First-principles data

## Mo3Te2O15 (Cc)
HSE06 results
theoretical Eg^dir: 2.90 eV